Computed values

PBEsol+DMFT predicts that a neutral B vacancy in tetragonal Co₉B₂Ge₄ [No. 121] (30-atom supercell) has a largest lasting moment of a d shell in the paramagnet of 0.390 μB and a largest instantaneous moment of a d shell of 1.460 μB. PBEsol+DMFT gives orthorhombic ScMnAl [No. 74] a largest lasting moment of a d shell in the paramagnet of 1.476 μB and a largest instantaneous moment of a d shell of 2.467 μB. PBEsol+DMFT gives trigonal Ba₃Hf₂MoO₉ [No. 164] a largest lasting moment of a d shell in the paramagnet of 1.738 μB and a largest instantaneous moment of a d shell of 2.122 μB. PBEsol+DMFT predicts that trigonal Rb₂NaRhCl₆ [No. 164] has a largest lasting moment of a d shell in the paramagnet of 0.000 μB and a largest instantaneous moment of a d shell of 1.082 μB. PBEsol+DMFT gives the (001) facet of orthorhombic PtNi₂ [No. 63] (thickness t = 9.2 Å) a largest lasting moment of a d shell in the paramagnet of 0.696 μB, a largest instantaneous moment of a d shell of 1.065 μB and a mass enhancement of the quasiparticles of 2.362. PBEsol+DMFT predicts that Ti substituting for Ga (site 1 of 2) in hexagonal Ga2S3 [P61] (1 in 12) has a largest lasting moment of a d shell in the paramagnet of 0.988 μB and a largest instantaneous moment of a d shell of 1.523 μB. PBEsol+DMFT predicts that Zn substituting for Fe (site 3 of 3) in orthorhombic MnFe₃B₄ [No. 25] (1 of 12 replaced) has a largest lasting moment of a d shell in the paramagnet of 0.849 μB and a largest instantaneous moment of a d shell of 2.042 μB. PBEsol+DMFT gives a neutral Hf vacancy in cubic HfMnIr₂ [No. 225] (32-atom supercell) a largest lasting moment of a d shell in the paramagnet of 4.008 μB and a largest instantaneous moment of a d shell of 4.105 μB. PBEsol+DMFT predicts that Pt substituting for Mg (site 1 of 2) in orthorhombic Mg₃V₂O₈ [No. 64] (1 of 6 replaced) has a largest lasting moment of a d shell in the paramagnet of 0.096 μB and a largest instantaneous moment of a d shell of 1.501 μB. PBEsol+DMFT predicts that hexagonal Fe₃GeTe₂ [No. 194] has a largest lasting moment of a d shell in the paramagnet of 1.852 μB and a largest instantaneous moment of a d shell of 2.366 μB. PBEsol+DMFT gives BaNiO2 [P3121] a largest lasting moment of a d shell in the paramagnet of 1.873 μB and a largest instantaneous moment of a d shell of 1.911 μB. PBEsol+DMFT predicts that a neutral C vacancy in ZrTiCSe [P63mc] (32-atom cell) has a largest lasting moment of a d shell in the paramagnet of 0.174 μB and a largest instantaneous moment of a d shell of 1.579 μB. PBEsol+DMFT predicts that a (101)-cut slab of La₃Ti₂N₆ (slab thickness of about 8 Å, indexed in the ordered cell, Ti atoms nearest the surface replaced with V) has a largest lasting moment of a d shell in the paramagnet of 0.000 μB and a largest instantaneous moment of a d shell of 1.609 μB. PBEsol+DMFT predicts that a neutral Y vacancy in tetragonal YPd₅Te [No. 123] (28-atom supercell) has a largest lasting moment of a d shell in the paramagnet of 0.020 μB and a largest instantaneous moment of a d shell of 0.680 μB. PBEsol+DMFT predicts that Ni substituting for Si (site 1 of 2) in orthorhombic B₃Si [No. 74] (1 of 8 replaced) has a largest lasting moment of a d shell in the paramagnet of 0.021 μB and a largest instantaneous moment of a d shell of 0.669 μB. PBEsol+DMFT gives Fe4Pd4Ni [I4/mmm] a largest lasting moment of a d shell in the paramagnet of 2.569 μB and a largest instantaneous moment of a d shell of 2.797 μB. PBEsol+DMFT predicts that Ga substituting for Zn (site 2 of 2) in tetragonal MnZn₃Te₄ [No. 111] (1 of 12 replaced) has a largest lasting moment of a d shell in the paramagnet of 4.771 μB and a largest instantaneous moment of a d shell of 4.796 μB. PBEsol+DMFT gives P substituting for O (next to 1 Mn and 2 Ti) in TiMnO4 [P21/c] (1 in 24) a largest lasting moment of a d shell in the paramagnet of 3.909 μB and a largest instantaneous moment of a d shell of 3.998 μB. PBEsol+DMFT predicts that the (100) facet of orthorhombic VW [No. 65] (thickness t = 10.7 Å) has a largest lasting moment of a d shell in the paramagnet of 1.512 μB, a largest instantaneous moment of a d shell of 2.381 μB and a mass enhancement of the quasiparticles of 1.763. PBEsol+DMFT predicts that a (100) film of Ni5Ge (about 11 Å thick) has a largest lasting moment of a d shell in the paramagnet of 0.325 μB, a largest instantaneous moment of a d shell of 1.021 μB and a mass enhancement of the quasiparticles of 1.952. PBEsol+DMFT gives a neutral Fe vacancy (site 1 of 6) in orthorhombic Fe₁₄CoGe [No. 65] (32-atom supercell) a largest lasting moment of a d shell in the paramagnet of 1.918 μB and a largest instantaneous moment of a d shell of 2.399 μB. PBEsol+DMFT gives tetragonal Y₈Ni₄Al₃Ga [No. 139] a largest lasting moment of a d shell in the paramagnet of 0.112 μB, a largest instantaneous moment of a d shell of 1.030 μB and a mass enhancement of the quasiparticles of 1.152. PBEsol+DMFT gives a neutral Fe vacancy (site 2 of 4) in rhombohedral Y₂Fe₁₇N₃ [No. 166] (44-atom supercell) a largest lasting moment of a d shell in the paramagnet of 2.162 μB and a largest instantaneous moment of a d shell of 2.579 μB. PBEsol+DMFT gives the (11-20) surface of AgCu3Ni2Sn2 [R-3m] (6.4 Å film) a largest lasting moment of a d shell in the paramagnet of 0.095 μB, a largest instantaneous moment of a d shell of 0.949 μB and a mass enhancement of the quasiparticles of 1.271.